{"compound": "dissociative electron attachment to gas-phase CuCl(OH) yielding Cu(OH)⁻ + Cl", "method": "ωB97M-V//ωB97X-D3(BJ)", "remark": "not checked against measurements; the double hybrid and the other functionals disagree", "E_th (thermochemical, 0 K) [eV]": 2.21}
{"compound": "gas-phase dissociative ionization e⁻ + FeCp(OH) → Fe(OH)⁺ + Cp + 2 e⁻", "method": "PBE0-D3(BJ)//ωB97X-D3(BJ)", "remark": "not checked against measurements", "E_th (thermochemical, 0 K) [eV]": 11.15}
{"compound": "gas-phase dissociative ionization e⁻ + HfCp2Me → HfCp2 + CH3⁺ + 2 e⁻", "method": "B2GP-PLYP-D3(BJ)//ωB97X-D3(BJ)", "remark": "not checked against measurements; a ground state's spin is unsure", "E_th (thermochemical, 0 K) [eV]": 12.99}
{"compound": "gas-phase dissociative electron attachment e⁻ + Cu(acac)(C2H4) → Cu(C2H4) + acac⁻", "system": "acac: acetylacetonato", "method": "ωB97M-V//ωB97X-D3(BJ)", "remark": "not checked against measurements", "E_th (thermochemical, 0 K) [eV]": 1.97}
{"compound": "the gas-phase dissociative ionization e⁻ + OsMe4 → OsMe3⁺ + CH3 + 2 e⁻", "method": "CCSD(T)//ωB97X-D3(BJ)", "remark": "not checked against measurements", "E_th (thermochemical, 0 K) [eV]": 10.15}
{"compound": "the gas-phase dissociative electron attachment e⁻ + ZrCl3(OSiH3) → ZrCl3 + SiH3O⁻", "method": "B2GP-PLYP-D3(BJ)//ωB97X-D3(BJ)", "remark": "not checked against measurements", "E_th (thermochemical, 0 K) [eV]": 2.65}
{"compound": "the gas-phase dissociative electron attachment e⁻ + MoI4 → MoI3 + I⁻", "method": "CCSD(T)//ωB97X-D3(BJ)", "remark": "not checked against measurements", "E_th (thermochemical, 0 K) [eV]": -0.70}
{"compound": "gas-phase dissociative electron attachment e⁻ + GeMe(CF3) → GeMe⁻ + CF3", "method": "r²SCAN-D4//ωB97X-D3(BJ)", "remark": "not checked against measurements", "E_th (thermochemical, 0 K) [eV]": 1.64}
{"compound": "the gas-phase dissociative ionization e⁻ + GeCl3(Me-amd) → GeCl3 + Me-amd⁺ (rearranged) + 2 e⁻", "system": "Me-amd: N,N'-dimethylacetamidinato", "method": "ωB97M-V//ωB97X-D3(BJ)", "remark": "not checked against measurements", "E_th (thermochemical, 0 K) [eV]": 11.48}
{"compound": "gas-phase dissociative electron attachment e⁻ + RhCp(CO)(PF3) → Rh(CO)(PF3)⁻ + Cp", "method": "r²SCAN-D4//ωB97X-D3(BJ)", "remark": "not checked against measurements", "E_th (thermochemical, 0 K) [eV]": 1.41}
{"compound": "the gas-phase dissociative ionization e⁻ + TiOI → TiO⁺ + I + 2 e⁻", "method": "PBE0-D3(BJ)//ωB97X-D3(BJ)", "remark": "not checked against measurements", "E_th (thermochemical, 0 K) [eV]": 10.20}
{"compound": "electron-impact ion-pair formation from gas-phase SiOI2 giving SiI2⁺ and O⁻", "method": "ωB97M-V//ωB97X-D3(BJ)", "remark": "not checked against measurements", "E_th (thermochemical, 0 K) [eV]": 12.70}
{"compound": "gas-phase dissociative ionization e⁻ + HfCp2H2 → HfCpH2⁺ + Cp + 2 e⁻", "method": "B2GP-PLYP-D3(BJ)//ωB97X-D3(BJ)", "remark": "not checked against measurements", "E_th (thermochemical, 0 K) [eV]": 11.41}
{"compound": "gas-phase dissociative electron attachment e⁻ + In(EtCp)Me2 → InMe2 + EtCp⁻", "method": "ωB97M-V//ωB97X-D3(BJ)", "remark": "not checked against measurements", "E_th (thermochemical, 0 K) [eV]": 0.88}
{"compound": "ionizing electron–Ru(CO)2(N2) collision in the gas phase that yields the Ru(CO)2 cation, a neutral N2 fragment and 2 free electrons", "method": "B2GP-PLYP-D3(BJ)//ωB97X-D3(BJ)", "remark": "not checked against measurements", "E_th (thermochemical, 0 K) [eV]": 8.75}
{"compound": "ionizing electron–SnCl3(NSi2H6) collision in the gas phase that yields the SnCl3 cation, a neutral NSi2H6 fragment and 2 free electrons", "method": "PBE0-D3(BJ)//ωB97X-D3(BJ)", "remark": "not checked against measurements", "E_th (thermochemical, 0 K) [eV]": 11.86}
{"compound": "reaction AuCl(C2H4)(g) + e⁻ → AuCl⁻(g) + C2H4(g)", "method": "r²SCAN-D4//ωB97X-D3(BJ)", "remark": "not checked against measurements", "E_th (thermochemical, 0 K) [eV]": 0.07}
{"compound": "gas-phase ion-pair formation e⁻ + Si(O)Me2 → Si(O)Me⁻ + CH3⁺ + e⁻", "method": "PBE0-D3(BJ)//ωB97X-D3(BJ)", "remark": "not checked against measurements", "E_th (thermochemical, 0 K) [eV]": 11.77}
{"compound": "the gas-phase dissociative electron attachment e⁻ + ZnEt(iPr) → Zn(iPr)⁻ + C2H5", "method": "B2GP-PLYP-D3(BJ)//ωB97X-D3(BJ)", "remark": "not checked against measurements", "E_th (thermochemical, 0 K) [eV]": 1.91}
{"compound": "electron attachment to an isolated SnH3(NCO) molecule with dissociation into neutral SnH3 and the NCO⁻ anion", "method": "PBE0-D3(BJ)//ωB97X-D3(BJ)", "remark": "not checked against measurements", "E_th (thermochemical, 0 K) [eV]": 0.42}
{"compound": "the gas-phase dissociative ionization e⁻ + Ni(OH)(acac) → Ni(OH)⁺ + acac + 2 e⁻", "system": "acac: acetylacetonato", "method": "r²SCAN-D4//ωB97X-D3(BJ)", "remark": "not checked against measurements", "E_th (thermochemical, 0 K) [eV]": 12.71}
{"compound": "gas-phase dissociative ionization e⁻ + BBr3(PMe3) → BBr2(PMe3) + Br⁺ + 2 e⁻", "method": "PBE0-D3(BJ)//ωB97X-D3(BJ)", "remark": "not checked against measurements", "E_th (thermochemical, 0 K) [eV]": 15.60}
{"compound": "electron-impact ion-pair formation from gas-phase S(O)H giving SO⁺ and H⁻", "method": "B2GP-PLYP-D3(BJ)//ωB97X-D3(BJ)", "remark": "not checked against measurements", "E_th (thermochemical, 0 K) [eV]": 12.15}
{"compound": "the gas-phase dissociative electron attachment e⁻ + ReO2(OH) → ReO2⁻ + OH", "method": "CCSD(T)//ωB97X-D3(BJ)", "remark": "not checked against measurements; some of this molecule's thresholds have a large triples correction", "E_th (thermochemical, 0 K) [eV]": 2.75}
{"compound": "the gas-phase dissociative ionization e⁻ + WOBr → WO + Br⁺ + 2 e⁻", "method": "r²SCAN-D4//ωB97X-D3(BJ)", "remark": "not checked against measurements; a ground state's spin is unsure", "E_th (thermochemical, 0 K) [eV]": 16.17}
{"compound": "the gas-phase dissociative ionization e⁻ + GeMe3(NMe2) → GeMe2(NMe2) + CH3⁺ + 2 e⁻", "method": "r²SCAN-D4//ωB97X-D3(BJ)", "remark": "not checked against measurements", "E_th (thermochemical, 0 K) [eV]": 13.12}
{"compound": "gas-phase ion-pair formation e⁻ + IrCp(chd) → Ir(chd)⁺ + Cp⁻ + e⁻", "system": "chd: 1,3-cyclohexadiene", "method": "ωB97M-V//ωB97X-D3(BJ)", "remark": "not checked against measurements", "E_th (thermochemical, 0 K) [eV]": 9.76}
{"compound": "gas-phase ion-pair formation e⁻ + Al(MeCp) → Al⁺ + MeCp⁻ + e⁻", "method": "r²SCAN-D4//ωB97X-D3(BJ)", "remark": "not checked against measurements", "E_th (thermochemical, 0 K) [eV]": 8.45}
{"compound": "electron-impact ion-pair formation from gas-phase ZrF(OH) giving Zr(OH)⁺ and F⁻", "method": "PBE0-D3(BJ)//ωB97X-D3(BJ)", "remark": "not checked against measurements; a ground state's spin is unsure", "E_th (thermochemical, 0 K) [eV]": 9.51}
{"compound": "gas-phase ion-pair formation e⁻ + c-C2H4O → C2H3O⁺ (SMILES [CH]1CO1) + H⁻ + e⁻", "system": "parent molecule: ethylene oxide", "method": "CCSD(T)//ωB97X-D3(BJ)", "remark": "not checked against measurements", "E_th (thermochemical, 0 K) [eV]": 11.21}
{"compound": "the gas-phase ion-pair formation e⁻ + TiF2(OH) → TiF(OH)⁺ + F⁻ + e⁻", "method": "PBE0-D3(BJ)//ωB97X-D3(BJ)", "remark": "not checked against measurements", "E_th (thermochemical, 0 K) [eV]": 10.31}
{"compound": "dissociative electron attachment to gas-phase MoCl4(OH) yielding Cl⁻ and MoCl3(OH)", "method": "B2GP-PLYP-D3(BJ)//ωB97X-D3(BJ)", "remark": "not checked against measurements", "E_th (thermochemical, 0 K) [eV]": -1.16}